First-principles data

r²SCAN + dilute-defect thermodynamics run on OsAl [#221], native Os interstitial (Osᵢ), in an open site, not as a dumbbell, lowest such form found (remark: not checked against measurements; uses lower magnetic states in which it wasn't relaxed) finished: Arrhenius formation energy at 300 °C at exact stoichiometry = 6.28 eV, apparent defect formation energy at 300 °C, 0.2 at.% excess Al = 6.78 eV, apparent defect formation energy at 300 °C, 0.2 at.% excess Os = 5.78 eV
PBEsol + dilute-defect thermodynamics run on titanium trialuminide [#139], Al antisite on the Ti site (Al(Ti)), D022 structure (remark: not checked against measurements) finished: Arrhenius formation energy at 300 °C at exact stoichiometry = 1.27 eV, apparent defect formation energy at 300 °C, 0.2 at.% excess Al = 0.00 eV, apparent defect formation energy at 300 °C, 0.2 at.% excess Ti = 2.54 eV
PBEsol + dilute-defect thermodynamics run on Al₅Mo [#167], native Al interstitial (Alᵢ), Al-Al dumbbell on Al's site, lowest such form found (remark: not checked against measurements) finished: Arrhenius formation energy at 300 °C at exact stoichiometry = 4.49 eV, apparent defect formation energy at 300 °C, 0.2 at.% excess Al = 4.34 eV, apparent defect formation energy at 300 °C, 0.2 at.% excess Mo = 4.85 eV
PBEsol + dilute-defect thermodynamics run on TaSi2 [P6222], Ta on Si's site (remark: not checked against measurements) finished: Arrhenius formation energy at 300 °C at exact stoichiometry = 3.20 eV, apparent defect formation energy at 300 °C, 0.2 at.% excess Si = 6.38 eV, apparent defect formation energy at 300 °C, 0.2 at.% excess Ta = 0.00 eV
RPBE + dilute-defect thermodynamics run on Zr₄Al₃ [#191], native Al interstitial (Alᵢ), Al-Al dumbbell on Al's site, oriented about ⟨112⟩ (remark: not checked against measurements) finished: Arrhenius formation energy at 300 °C at exact stoichiometry = 4.03 eV, apparent defect formation energy at 300 °C, 0.2 at.% excess Al = 3.21 eV, apparent defect formation energy at 300 °C, 0.2 at.% excess Zr = 4.84 eV
PBEsol + dilute-defect thermodynamics run on CuAl [C2/m], Cu on Al's site, site of multiplicity 2 and symmetry 2/m, cell with β = 125° (remark: not checked against measurements) finished: Arrhenius formation energy at 300 °C at exact stoichiometry = 0.39 eV, apparent defect formation energy at 300 °C, 0.2 at.% excess Al = 0.98 eV, apparent defect formation energy at 300 °C, 0.2 at.% excess Cu = -0.01 eV
RPBE + dilute-defect thermodynamics run on Al₂Sc [#227], Al vacancy (V(Al)) (remark: the same calculation in r2SCAN missed its lab check on diffusion in compounds) finished: Arrhenius formation energy at 300 °C at exact stoichiometry = 1.39 eV, apparent defect formation energy at 300 °C, 0.2 at.% excess Al = 1.85 eV, apparent defect formation energy at 300 °C, 0.2 at.% excess Sc = 0.93 eV
PBEsol + dilute-defect thermodynamics run on Ni₂Al₃ [#164], Al vacancy (V(Al)), site of multiplicity 1 and symmetry -3m. (remark: the same calculation in r2SCAN missed its lab check on diffusion in compounds) finished: Arrhenius formation energy at 300 °C at exact stoichiometry = 2.99 eV, apparent defect formation energy at 300 °C, 0.2 at.% excess Al = 3.20 eV, apparent defect formation energy at 300 °C, 0.2 at.% excess Ni = 2.64 eV
r²SCAN + dilute-defect thermodynamics run on scandium trialuminide [#221], Al vacancy (V(Al)) (remark: this method missed its lab check on diffusion in compounds) finished: Arrhenius formation energy at 300 °C at exact stoichiometry = 1.27 eV, apparent defect formation energy at 300 °C, 0.2 at.% excess Al = 1.69 eV, apparent defect formation energy at 300 °C, 0.2 at.% excess Sc = 0.83 eV
RPBE + dilute-defect thermodynamics run on pentatungsten trisilicide [#140], Si antisite on the W site (Si(W)), site of multiplicity 16 and symmetry m.. (remark: not checked against measurements) finished: Arrhenius formation energy at 300 °C at exact stoichiometry = 2.17 eV, apparent defect formation energy at 300 °C, 0.2 at.% excess Si = 1.22 eV, apparent defect formation energy at 300 °C, 0.2 at.% excess W = 2.52 eV
RPBE + dilute-defect thermodynamics run on Ni3Si [Pm-3m], Si on Ni's site paired with interstitial Ni, lowest such form found (remark: not checked against measurements; uses lower magnetic states in which it wasn't relaxed) finished: Arrhenius formation energy at 300 °C at exact stoichiometry = 3.58 eV, apparent defect formation energy at 300 °C, 0.2 at.% excess Ni = 4.36 eV, apparent defect formation energy at 300 °C, 0.2 at.% excess Si = 2.81 eV
r²SCAN + dilute-defect thermodynamics run on vanadium disilicide [#180], vanadium antisite on the Si site (remark: not checked against measurements) finished: Arrhenius formation energy at 300 °C at exact stoichiometry = 2.08 eV, apparent defect formation energy at 300 °C, 0.2 at.% excess Si = 5.21 eV, apparent defect formation energy at 300 °C, 0.2 at.% excess V = 0.00 eV
PBEsol + dilute-defect thermodynamics run on rhodium aluminide [#221], Rh antisite on the Al site (Rh(Al)) (remark: not checked against measurements) finished: Arrhenius formation energy at 300 °C at exact stoichiometry = 2.29 eV, apparent defect formation energy at 300 °C, 0.2 at.% excess Al = 4.15 eV, apparent defect formation energy at 300 °C, 0.2 at.% excess Rh = 0.37 eV
r²SCAN + dilute-defect thermodynamics run on Cu₃Al [#59], Cu vacancy (V(Cu)), site of multiplicity 4 and symmetry m.., with the a axis shorter than b (remark: this method missed its lab check on diffusion in compounds) finished: Arrhenius formation energy at 300 °C at exact stoichiometry = 1.05 eV, apparent defect formation energy at 300 °C, 0.2 at.% excess Al = 0.96 eV, apparent defect formation energy at 300 °C, 0.2 at.% excess Cu = 1.14 eV
PBEsol + dilute-defect thermodynamics run on palladium monosilicide [#62], Pd vacancy (V(Pd)) (remark: the same calculation in r2SCAN missed its lab check on diffusion in compounds) finished: Arrhenius formation energy at 300 °C at exact stoichiometry = 0.95 eV, apparent defect formation energy at 300 °C, 0.2 at.% excess Pd = 1.76 eV, apparent defect formation energy at 300 °C, 0.2 at.% excess Si = 0.12 eV
PBEsol + dilute-defect thermodynamics run on niobium disilicide [#180], Nb vacancy (V(Nb)) (remark: the same calculation in r2SCAN missed its lab check on diffusion in compounds) finished: Arrhenius formation energy at 300 °C at exact stoichiometry = 2.50 eV, apparent defect formation energy at 300 °C, 0.2 at.% excess Nb = 4.74 eV, apparent defect formation energy at 300 °C, 0.2 at.% excess Si = 0.35 eV
RPBE + dilute-defect thermodynamics run on ZrAl [Cmcm], Al vacancy (remark: the same calculation in r2SCAN missed its lab check on diffusion in compounds) finished: Arrhenius formation energy at 300 °C at exact stoichiometry = 1.99 eV, apparent defect formation energy at 300 °C, 0.2 at.% excess Al = 2.60 eV, apparent defect formation energy at 300 °C, 0.2 at.% excess Zr = 1.39 eV
r²SCAN + dilute-defect thermodynamics run on ditantalum silicide [#140], native Ta interstitial (Taᵢ), in an open site, not as a dumbbell, lowest such form found (remark: not checked against measurements) finished: Arrhenius formation energy at 300 °C at exact stoichiometry = 8.18 eV, apparent defect formation energy at 300 °C, 0.2 at.% excess Si = 9.09 eV, apparent defect formation energy at 300 °C, 0.2 at.% excess Ta = 6.97 eV
PBEsol + dilute-defect thermodynamics run on titanium disilicide [#70], Si antisite on the Ti site (Si(Ti)), with a the shortest axis and c the longest (remark: not checked against measurements) finished: Arrhenius formation energy at 300 °C at exact stoichiometry = 2.83 eV, apparent defect formation energy at 300 °C, 0.2 at.% excess Si = 0.00 eV, apparent defect formation energy at 300 °C, 0.2 at.% excess Ti = 5.35 eV
r²SCAN + dilute-defect thermodynamics run on Al₂Lu [#227], Lu antisite on the Al site (Lu(Al)) (remark: not checked against measurements) finished: Arrhenius formation energy at 300 °C at exact stoichiometry = 1.71 eV, apparent defect formation energy at 300 °C, 0.2 at.% excess Al = 3.42 eV, apparent defect formation energy at 300 °C, 0.2 at.% excess Lu = 0.00 eV
r²SCAN + dilute-defect thermodynamics run on Al₃Li [#221], Al antisite on the Li site (Al(Li)) (remark: not checked against measurements) finished: Arrhenius formation energy at 300 °C at exact stoichiometry = 0.27 eV, apparent defect formation energy at 300 °C, 0.2 at.% excess Al = 0.17 eV, apparent defect formation energy at 300 °C, 0.2 at.% excess Li = 0.38 eV
PBEsol + dilute-defect thermodynamics run on nickel disilicide [#225], Ni antisite on the Si site (Ni(Si)) (remark: not checked against measurements; which defect holds an off-stoichiometry is unsure) finished: Arrhenius formation energy at 300 °C at exact stoichiometry = 0.89 eV, apparent defect formation energy at 300 °C, 0.2 at.% excess Ni = 0.00 eV, apparent defect formation energy at 300 °C, 0.2 at.% excess Si = 2.14 eV
r²SCAN + dilute-defect thermodynamics run on HfAl [#63], Hf_Al–Al_i complex, lowest such form found (remark: not checked against measurements) finished: Arrhenius formation energy at 300 °C at exact stoichiometry = 4.06 eV, apparent defect formation energy at 300 °C, 0.2 at.% excess Al = 4.73 eV, apparent defect formation energy at 300 °C, 0.2 at.% excess Hf = 3.39 eV
RPBE + dilute-defect thermodynamics run on Al₂Ti [#65], Ti vacancy (V(Ti)), with the a axis shorter than b (remark: the same calculation in r2SCAN missed its lab check on diffusion in compounds) finished: Arrhenius formation energy at 300 °C at exact stoichiometry = 1.26 eV, apparent defect formation energy at 300 °C, 0.2 at.% excess Al = 0.54 eV, apparent defect formation energy at 300 °C, 0.2 at.% excess Ti = 1.97 eV
PBEsol + dilute-defect thermodynamics run on ScAl [Pm-3m], Sc on Al's site (remark: not checked against measurements) finished: Arrhenius formation energy at 300 °C at exact stoichiometry = 0.94 eV, apparent defect formation energy at 300 °C, 0.2 at.% excess Al = 1.94 eV, apparent defect formation energy at 300 °C, 0.2 at.% excess Sc = 0.00 eV
RPBE + dilute-defect thermodynamics run on Pt₂Al₃ [#164], Al vacancy (V(Al)), site of multiplicity 2 and symmetry 3m. (remark: the same calculation in r2SCAN missed its lab check on diffusion in compounds) finished: Arrhenius formation energy at 300 °C at exact stoichiometry = 1.85 eV, apparent defect formation energy at 300 °C, 0.2 at.% excess Al = 2.49 eV, apparent defect formation energy at 300 °C, 0.2 at.% excess Pt = 0.94 eV
r²SCAN + dilute-defect thermodynamics run on osmium monosilicide [#221], native Si interstitial (Siᵢ), in an open site, not as a dumbbell, lowest such form found (remark: not checked against measurements; uses lower magnetic states in which it wasn't relaxed) finished: Arrhenius formation energy at 300 °C at exact stoichiometry = 6.79 eV, apparent defect formation energy at 300 °C, 0.2 at.% excess Os = 7.68 eV, apparent defect formation energy at 300 °C, 0.2 at.% excess Si = 5.90 eV
RPBE + dilute-defect thermodynamics run on Cu₂Al₃ [#164], native Cu interstitial (Cuᵢ), in an open site, not as a dumbbell, lowest such form found (remark: not checked against measurements) finished: Arrhenius formation energy at 300 °C at exact stoichiometry = 0.34 eV, apparent defect formation energy at 300 °C, 0.2 at.% excess Al = 0.35 eV, apparent defect formation energy at 300 °C, 0.2 at.% excess Cu = 0.33 eV
r²SCAN + dilute-defect thermodynamics run on ruthenium monosilicide [#221], native Si interstitial (Siᵢ), Si-Si dumbbell on Si's site, oriented about ⟨02-1⟩ (remark: not checked against measurements) finished: Arrhenius formation energy at 300 °C at exact stoichiometry = 6.45 eV, apparent defect formation energy at 300 °C, 0.2 at.% excess Ru = 6.90 eV, apparent defect formation energy at 300 °C, 0.2 at.% excess Si = 6.00 eV
r²SCAN + dilute-defect thermodynamics run on Pd2Si [P-62m], interstitial Pd, in an open site, not as a dumbbell, lowest such form found (remark: not checked against measurements; the crystal distorts easily, so it may depend on the cell) finished: Arrhenius formation energy at 300 °C at exact stoichiometry = 0.77 eV, apparent defect formation energy at 300 °C, 0.2 at.% excess Pd = 0.25 eV, apparent defect formation energy at 300 °C, 0.2 at.% excess Si = 1.08 eV
PBEsol + dilute-defect thermodynamics run on Ni₅Al₃ [#65], Al vacancy (V(Al)), site of multiplicity 4 and symmetry m2m, with the a axis shorter than b (remark: the same calculation in r2SCAN missed its lab check on diffusion in compounds) finished: Arrhenius formation energy at 300 °C at exact stoichiometry = 2.05 eV, apparent defect formation energy at 300 °C, 0.2 at.% excess Al = 2.32 eV, apparent defect formation energy at 300 °C, 0.2 at.% excess Ni = 1.77 eV
RPBE + dilute-defect thermodynamics run on Al₃Lu [#221], Al vacancy (V(Al)) (remark: the same calculation in r2SCAN missed its lab check on diffusion in compounds) finished: Arrhenius formation energy at 300 °C at exact stoichiometry = 1.12 eV, apparent defect formation energy at 300 °C, 0.2 at.% excess Al = 1.46 eV, apparent defect formation energy at 300 °C, 0.2 at.% excess Lu = 0.64 eV